r2SCAN ΔSCF on r2SCAN+rVV10 geometries predicts that a surface Si atom (bonded to 3 N; 0.1 Å below the adsorbate-free surface's top heavy atom; one of 2 alike) beside intact adsorbed CO on bare β-Si3N4(10-10) (coverage 0.76 per nm²) (remark: its lab check passed, but had no case like this; a bond of the surface opens) has a Si 2p3/2 BE shift from the substrate line (initial-state part only) of 0.50 eV.